First-principles data

formula  system  theory  remark  height of the mobile cation above the layer's middle [angstrom]
a CuInP2S6-type monolayer of AgAlP2Se6  relaxed from a polar start, dipole pointing up  DFT-PBEsol  the same calculation in r2SCAN+rVV10 missed its lab check; it has no polar well  0.000